O interstitial in amorphous In-Ga-Zn-O (In:Ga:Zn = 5:1:3), at a site where it rests at charge 0 as a peroxide ion, with O bonded to Ga at 1.92 Å, In at 2.46 Å, In at 2.61 Å, and O bonded to Zn at 2.11 Å, In at 2.15 Å, Fermi level at the conduction band minimum, against ½O2 | DD-PBE0 (remark: a learned potential made the glass; not checked against measurements, and a related check on crystals missed; a single hole may be bound too weakly; one site in one model) | formation energy (charge -1): 0.08 eV
RhAl [Pm-3m], isolated 1.05 nm thick (110) slab, 5 atomic layers, with 8 N atoms/nm² adsorbed in an ordered layer on the top face | r²SCAN (remark: magnetic here, unlike the bulk, perhaps spuriously; functionals differ widely on its moments; the adsorbed layer is unstable against desorbing as molecules) | density of states at the Fermi level (per atom of the conductor): 0.321 states/(eV atom)
the reaction SiH2* → SiH* + H* on Si-terminated tetragonal WSi2(112) | harmonic transition-state theory on RPBE//rev-vdW-DF2 (remark: the barrier may be too low, as DFT didn't follow the whole path) | log10 of the forward rate constant in s⁻¹ (200 °C): 6.4 | log10 of the forward rate constant in s⁻¹ (300 °C): 7.5 | log10 of the forward rate constant in s⁻¹ (400 °C): 8.2 | log10 of the backward rate constant in s⁻¹ (300 °C, per site at unit coverages): 5.8
alpha-quartz SiO2 [P3221], interstitial N, net spin 0 μB at charge +1 and 1 μB at charge 0 | DD-r2SCAN (remark: a lower electronic state was found; such values missed their lab check) | relaxation energy (charge +1, from the geometry of charge 0): 1.77 eV | Huang Rhys factor (charge +1, from the geometry of charge 0): 27 | effective phonon energy (charge +1, along the +1/0 configuration coordinate): 59 meV | relaxation energy (charge 0, from the geometry of charge +1): 1.78 eV | Huang Rhys factor (charge 0, from the geometry of charge +1): 27 | effective phonon energy (charge 0, along the +1/0 configuration coordinate): 61 meV
otherwise Br-terminated Si(001)-(2×1), reaction SiH2Cl2(g) → SiH2Cl* + Cl* (dissociative adsorption) at the two atoms of one dimer (bare Si and bare Si), 2.36 nm² cell | transition-state theory on HSE06-D3(BJ)//r2SCAN+rVV10 with a ωB97M-V cluster correction (remark: r2SCAN+rVV10 missed its lab check on barriers) | log10 of the rate constant of crossing the barrier in s⁻¹ (from the adsorbed state, 1000 °C): 11.4
Ru(EtCp)2 adsorbed on Ru(0001), with a quarter layer of O in hcp hollows (2×2), coverage 0.99 per nm², intact | rev-vdW-DF2 | shortest bond from adsorbate C to surface Ru: 2.41 Å
amorphous Si3N4 with 4.3 NH2 and 4.3 NH per nm², MoOF4 adsorbed on a full inhibitor layer of acetic acid (bound by AcOH + NH2* → C2H3O2* + NH3; 4.3 per nm²), less one molecule per cell,, 1.16 nm² cell | rev-vdW-DF2//r2SCAN+rVV10 (remark: not checked against measurements; one patch of a glass that a learned potential made; the slab has a lower form) | molecular adsorption energy (negative if bound): -1.05 eV
amorphous In-Ga-Zn oxide (In:Ga:Zn = 1:1:2), O atom (bonded to 1 In and 2 Zn; 2.88 Å from the defect) at interstitial H (charge -1; as H on metal; nearest metals Zn at 1.7 Å, In at 2.0 Å, Zn at 2.5 Å, Ga at 3.1 Å and Zn at 3.1 Å) | LAK on r2SCAN geometries (remark: such values missed their lab check; a learned potential made the glass; usually not the lowest form at this charge; the sign means little, as η is near 1) | quadrupole coupling C_Q of ¹⁷O: -4.10 MHz
NaSn5 [P-42_1m], r2SCAN structure | LAK | mean Fermi velocity: 12.4 ×10⁵ m/s
Pt in place of one Si atom 0.6 Å below the Co/Si-terminated CoSi(100) surface | RPBE on rescaled rev-vdW-DF2 geometries (remark: the same calculation in rev-vdW-DF2 missed its lab check on pure metals; the clean slab may be magnetic) | substitution energy (Pt taken from solid Pt, Si returned to solid Si): 1.39 eV
a-InGaZnO (In:Ga:Zn = 4:2:3), O atom (bonded to 2 In and 1 Zn; 2.91 Å from the defect) at an O vacancy holding two H (charge +2; as one H on metal and a hydroxyl; the missing O was bonded to 1 In, 1 Ga and 2 Zn; nearest metals Ga at 1.8 Å, Zn at 2.1 Å, In at 2.5 Å, Zn at 2.9 Å and Zn at 3.5 Å) | LAK on r2SCAN geometries (remark: such values missed their lab check; a learned potential made the glass) | quadrupole coupling C_Q of ¹⁷O: 4.45 MHz
the gas-phase reaction Ti(OH) → Ti + OH | PBE0-D3(BJ) (remark: not checked against measurements; a ground state's spin is unsure) | bond dissociation enthalpy at 298 K: 459.4 kJ/mol | reaction entropy at 298 K and 1 bar: 110 J/(mol K)
cubic zinc-blende Al0.67Sc0.33N with 25% of the cations substituted by Ga, stress-free, one quasi-random Al20Sc16Ga12N48 cell | r2SCAN+rVV10 | lattice constant a: 4.562 Å
LaIrP [I4_1md], r2SCAN structure | PBEsol + Boltzmann transport with a constant mean free path (remark: not checked against measurements) | transverse orbital magnetoresistance Δρ/ρ (averaged over three axes, with field times mean free path at 100 T nm): 2.0 % | transverse orbital magnetoresistance Δρ/ρ (averaged over three axes, with field times mean free path at 1000 T nm): 49 % | longitudinal orbital magnetoresistance Δρ/ρ (averaged over three axes, with field times mean free path at 100 T nm): 0.55 % | longitudinal orbital magnetoresistance Δρ/ρ (averaged over three axes, with field times mean free path at 1000 T nm): 11 %
aqueous cleavage of the Si-N bond of Si(OSi(OH)3)(OH)2-NHSiH3 (a cluster model of nitride with silica on it) by HF2⁻, 3 further explicit waters, etchant at 1 mol/L, associative path | ωB97M-V/C-PCM//B3LYP-D4 (remark: this method missed its lab check) | Gibbs energy of the reactant complex relative to the separated reactants (25 °C): 10.3 kJ/mol | Gibbs energy of the first transition state relative to the separated reactants (Si-F forms, 25 °C): 34.8 kJ/mol | Gibbs energy of the first intermediate relative to the separated reactants (adduct, 25 °C): 15.1 kJ/mol | Gibbs energy of the second transition state relative to the separated reactants (2 H transfers, 25 °C): 47.4 kJ/mol | Gibbs energy of the second intermediate relative to the separated reactants (adduct, 25 °C): -13.5 kJ/mol | Gibbs energy of the third transition state relative to the separated reactants (Si-N breaks, 25 °C): -5.2 kJ/mol
gaseous RuMe2⁻, anion of: dimethylruthenium | ωB97M-V//ωB97X-D3(BJ) (remark: a ground state's spin is unsure) | ground-state spin multiplicity: 4
3C-SiC [F-43m], interstitial As, charge +5, no free-carrier scattering, 1e20 defects/cm³ | PBEsol (partly with r2SCAN force constants) + T-matrix and Boltzmann transport (remark: the same calculation in r2SCAN missed its lab check on dopants that give free carriers; the defect's scattering is probably a little low; may not be converged in the phonon mesh) | reduction of the lattice thermal conductivity at 300 K: 68 % | added thermal resistivity at 300 K: 4.5 m K/kW
gas-phase dissociative electron attachment e⁻ + NiCl2(cod) → NiCl(cod) + Cl⁻, cod: 1,5-cyclooctadiene | B2GP-PLYP-D3(BJ)//ωB97X-D3(BJ) (remark: not checked against measurements) | thermochemical threshold energy at 0 K: -1.46 eV
gas-phase reaction SiMe3(NH2) → SiMe3 + NH2 | a collision-limit estimate on PBE0-D3(BJ) (remark: not checked against measurements) | log10 of an upper bound on the high-pressure rate constant in s⁻¹ (200 °C): -29.8 | log10 of an upper bound on the high-pressure rate constant in s⁻¹ (300 °C): -21.5 | log10 of an upper bound on the high-pressure rate constant in s⁻¹ (400 °C): -15.6
2-atom Pt cluster on hydroxylated α-Al2O3(0001), with 15.3 bridging OH per nm², lowest form found, unreacted with the surface | rev-vdW-DF2 (remark: the same calculation in r2SCAN+rVV10 missed its lab check) | binding energy per atom against isolated adatoms (positive if bound): 0.81 eV | energy to detach one atom as an isolated adatom: 1.63 eV | energy per atom relative to the bulk metal: 3.05 eV
free-standing Hf0.5Zr0.5O2 slab (parent phase: tetragonal P42/nmc, orientation: (110), cation layers: 4), indexed on a 3.6 × 3.6 × 5.2 Å cell, Hf and Zr in alternate planes, in-plane lattice relaxed, with areas as cut, bare, held to its symmetry | one-shot HSE06 on r2SCAN+rVV10 orbitals and geometries (remark: not checked against measurements; keeps its phase only while its symmetry is held; the k-mesh can miss a band edge) | electron affinity (from the bulk band edge, mean of both faces): 3.05 eV
a (110) superlattice of perovskite SrTiO3 and CaHfO3, 1 and 1 cation planes in turn, stress-free, space group Ccc2, pseudocubic axes a ≤ b | r2SCAN+rVV10 (remark: not checked against measurements; the cell is polar, so this may be a frozen ferroelectric's response; omits the quantum motion that keeps real SrTiO3 non-polar) | ionic polarization from formal charges: 25.1 μC/cm²
single Rh adatom on the Ta(100) surface | r2SCAN+rVV10 | distance to the nearest Ta atom (at its lowest site): 2.62 Å | height above the clean surface's outermost atom (at its lowest site): 1.45 Å | Bader charge (at its lowest site): -1.17 e | magnitude of its Hirshfeld spin moment (at its lowest site): 0.00 μB
Cl on As's site in free-standing monolayer arsenene (buckled honeycomb) | r2SCAN+rVV10 (remark: depends on the cell's size; the same atoms are lower as another defect; not checked against measurements) | formation energy when neutral (from Cl2 gas and solid As): 0.37 eV | formation energy when neutral (with As from the monolayer itself and the rest from the elements): 0.46 eV
ZnEt2 adsorbed on bare rutile TiO2(110), coverage 0.87 per nm², intact | r2SCAN+rVV10 (remark: not checked against measurements; depends on the slab's thickness; at best metastable, as a reacted form is lower in r2SCAN+rVV10) | adsorption energy (negative if bound): -1.04 eV
gas-phase reaction Sb(OEt)3 → Sb(OH)(OEt)2 + C2H4 | ωB97M-V//PBE0-D3(BJ) (remark: not checked against measurements) | activation enthalpy at 298 K (one step): 252.6 kJ/mol | Gibbs energy of activation at 298 K and 1 bar (one step): 254 kJ/mol | Gibbs energy of activation at 500 K and 1 bar (one step): 254 kJ/mol | Gibbs energy of activation at 700 K and 1 bar (one step): 254 kJ/mol
removal of CO from gaseous CoH(CO) to leave CoH | r2SCAN-D4//ωB97X-D3(BJ) (remark: not checked against measurements) | bond dissociation energy at 0 K: 1.95 eV
HCl adsorption on fluorinated bixbyite In2O3(111), F coverage 10.1 nm⁻², coverage 0.56 per nm², intact | r2SCAN+rVV10 (remark: not checked against measurements; one of several forms of this termination; at best metastable, as a reacted form is lower in r2SCAN+rVV10) | adsorption energy (negative if bound): -0.47 eV
the gas-phase ion-pair formation e⁻ + C2F6 → C2F5⁺ + F⁻ + e⁻, parent molecule: hexafluoroethane | PBE0-D3(BJ)//ωB97X-D3(BJ) (remark: not checked against measurements) | thermochemical threshold energy at 0 K: 11.26 eV
hydroxylated monoclinic HfO2 (-111) surface with 2.3 terminal OH/nm² and 2.3 bridging OH/nm², etch step *Hf + *OH + HF(g) + NH3(g) → *Hf-F + H2O(g) + NH3(g) (HF turning OH into H2O, with NH3 as the proton's relay), 1.31 nm² cell | r2SCAN+rVV10 (remark: not checked against measurements; no saddle was found; the barrier from the intact adsorbed state is unknown) | activation barrier (from the start of the path): 0.00 eV | overall barrier (largest rise from any state to a later one, desorption included): 1.98 eV
YPdIn [P-62m], r2SCAN structure | HSE06 + Boltzmann transport with a constant relaxation time (remark: the same calculation in r2SCAN missed its lab check on Hall coefficients for a constant mean free path; may not be converged; so anisotropic that a polycrystal's value can lie far from the mean) | ordinary weak-field Hall coefficient at 295 K (negative if electron-like) (field along a): 1.60 ×10⁻¹⁰ m³/C | ordinary weak-field Hall coefficient at 295 K (negative if electron-like) (field along c): 14.4 ×10⁻¹⁰ m³/C | ordinary weak-field Hall coefficient at 295 K (negative if electron-like) (averaged over directions): 5.85 ×10⁻¹⁰ m³/C
aqueous Ge(OH)3-H + F⁻ reaction (Ge–H scission), 3 further explicit waters, etchant at 1 mol/L, associative path | ωB97M-V/C-PCM//B3LYP-D4 (remark: this method missed its lab check) | Gibbs energy of the reactant complex relative to the separated reactants (25 °C): 8.4 kJ/mol | Gibbs energy of the first transition state relative to the separated reactants (Ge-F forms, 25 °C): 21.6 kJ/mol | Gibbs energy of the first intermediate relative to the separated reactants (adduct, 25 °C): 11.2 kJ/mol | Gibbs energy of the second transition state relative to the separated reactants (Ge-H breaks, 25 °C): 130.8 kJ/mol | Gibbs energy of the second intermediate relative to the separated reactants (with the bond broken and a new group on the center, 25 °C): 121.5 kJ/mol | Gibbs energy of the third transition state relative to the separated reactants (2 H transfers, 25 °C): 126.8 kJ/mol